Simulation summary

Calculations on Rb$_2$Sr(SeO$_3$)$_2$ in R-3m with r²SCAN+rVV10 yield a bulk modulus of 41 GPa.
With r2SCAN meta-GGA, we obtain for tau1-Fe$_3$Al$_3$Si$_2$ a largest atomic moment of 1.63 μB, a magnetisation of 0.00 T, a size of the spin polarisation at Fermi level of 0.00 % and a lead of parallel spins over the best other order of -19 meV per magnetic atom.
Calculations on CaLaGaMoO$_6$ in Pc with r²SCAN+U yield a volume of 12.0 Å³ per atom.
With r2SCAN meta-GGA, we obtain for Y$_4$ZnN$_3$ in P6$_3$/mmc (remark: the magnetic order is undecided) a net moment of 0.08 μB per atom.
Calculations on ZrMo$_{31}$S$_{64}$ in P-6m2 with r²SCAN+rVV10 yield an energy of formation of -1.00 eV per atom.
Calculations on Cu$_{16}$Cd$_7$NiO$_{32}$ in I-4 with r²SCAN+U (remark: the magnetic order is undecided) yield a net moment of 0.04 μB per atom.
With r²SCAN+U, we obtain for Ruddlesden-Popper dicalcium manganate in I4$_1$/acd a volume of 11.5 Å³ per atom.
With r2SCAN meta-GGA, we obtain for NiCu$_3$ in Cmmm an energy of formation of 0.06 eV per atom.
Calculations on NaTbSe$_2$ in R-3m with rev-vdW-DF2 yield a volume of 25.5 Å³ per atom.
Calculations on Sr$_3$Al$_3$N$_5$ in P-1 with DD-RSH-CAM yield a calculated band gap by DD-RSH-CAM of 3.97 eV.
With r2SCAN meta-GGA, we obtain for the (114) surface of ZnSnSb2 in I-42d (remark: may be polar) a surface energy of 0.61 J/m².
Calculations on aluminum trichloride in C2/m (spin polarisation off) with r2SCAN meta-GGA yield a calculated band gap of 5.96 eV.
With r²SCAN+rVV10, we obtain for Cs6OBr4 in R-3c a volume of 41.5 Å³ per atom.
With r2SCAN meta-GGA, we obtain for Na2ZnSe2 in Ibam a bulk modulus of 30 GPa.
With r2SCAN meta-GGA, we obtain for Rh$_2$Pt$_3$ in I4/mmm a net moment of 0.00 μB per atom.
With r2SCAN meta-GGA, we obtain for KTaB$_2$O$_6$ in Pmn2$_1$ a net moment of 0.00 μB per atom.